Calculated properties

When MnNi4Ge (manganese nickel germanide) (C2/m) is calculated with r2SCAN, the C11 is 279 GPa, the C12 is 172 GPa, the C13 is 110 GPa, the C22 is 248 GPa, the C23 is 157 GPa and the C33 is 284 GPa.
When K2AgCuF6 (potassium silver copper fluoride) (Fm-3m) is calculated with r²SCAN shifted to the HSE06 gap, the optical absorption coefficient for vertical transitions at a wavelength of 589 nm is 71 per μm and the ideal PCE at 0.5 μm absorber thickness (direct transitions only) is 32.7 %.
When YScNb2Ge2 (yttrium scandium niobium germanide) (P4mm) is calculated with r2SCAN, the local magnetic moment on Y is 0.18 Bohr magnetons, the local magnetic moment on Sc is 0.35 Bohr magnetons and the local magnetic moment on Nb is 0.08 Bohr magnetons.
When In2HfO5 (indium hafnium oxide) (Pnma) is calculated with r²SCAN shifted to the HSE06 gap, the direct optical absorption onset E_onset at 1 μm⁻¹ is 3.31 eV, the calculated E_onset − E_g is 0.19 eV, the direct optical absorption onset E_onset at 10 μm⁻¹ is 4.34 eV, the optical absorption coefficient for vertical transitions at a wavelength of 589 nm is 0.00 per μm and the ideal PCE at 0.5 μm absorber thickness (direct transitions only) is 2.0 %.
We ran r²SCAN+U on Ba5Gd8Co4O21 (barium gadolinium cobalt oxide) (I4/m) and found that its magnetic moment per atom is 0.0 μB/atom.
When the 119Sn Mössbauer spectrum of ZrNbSn (I4/mmm) is calculated with r2SCAN, the Sn IS vs. CaSnO3 or SnO2 is 1.66 mm/s, the quadrupolar splitting for Sn is 0.27 mm/s, the zz component of the Sn electric-field-gradient tensor in its principal axis system is -3.22 ×10²¹ V/m² and the asymmetry parameter η of the Sn EFG tensor is 0.00.
We ran r2SCAN on YMgPd5As2 (yttrium magnesium palladium arsenide) (P4/mmm) and found that its interband ε_2 at 0.5 eV is 36, its interband ε_2 at 0.75 eV is 31, its interband ε_2 at 1 eV is 44, its interband ε_2 at 1.25 eV is 45, its interband ε_2 at 1.5 eV is 36 and its interband ε_2 at 2 eV is 17.
We ran r2SCAN on Na2MgZrS4 (P2/m) and found that its electron effective mass is 0.66 mₑ.
When BaCrSe2F (P21/m) is calculated with r2SCAN, the c-axis hole effective mass is 0.44 mₑ, the hole effective mass along the b axis is 0.69 mₑ and the hole effective mass perpendicular to the bc plane is 9.7 mₑ.
When SrCuGa (P213) is calculated with r2SCAN, the d_NN(Cu–Ga) is 2.37 Å and the d_NN(Sr–Cu) is 3.12 Å.
We ran r2SCAN on Y3Sc2S7 (C2/m) and found that its Bader partial charge averaged over Y sites is 2.00 e, its Bader partial charge averaged over Sc sites is 1.82 e and its Bader partial charge averaged over S sites is -1.38 e.
We ran r²SCAN+U on Sr2NbWO6 (strontium niobium tungsten oxide) (Fm-3m) and found that its calculated energy gap is 0.6 eV.
We ran r2SCAN on LiCaN (lithium calcium nitride) (Pnma) and found that its ⟨V_Bader⟩(Li) is 3.3 Å³, its ⟨V_Bader⟩(Ca) is 14.3 Å³ and its ⟨V_Bader⟩(N) is 24.8 Å³.
We ran r2SCAN on the La-Zn-Al compound LaZn2Al4 (Cmmm) and found that its ε′(633 nm) is -17 and its ε″(633 nm) is 32.
We ran r2SCAN on the Hf-Ni-Cu-In compound Hf2NiCu3In2 (P3m1) and found that its modulus of elasticity in shear is 62.6 GPa, its Young's modulus of elasticity is 163 GPa, its Poisson coefficient is 0.30, its density is 10.7 g/cc, its modulus of hydrostatic compression is 139 GPa and its universal anisotropy index A^U is 0.21.
We ran r2SCAN on Li2ErYSe4 (lithium erbium yttrium selenide) (P2/m) and found that its energy separation between the two highest valence bands is 0.03 eV.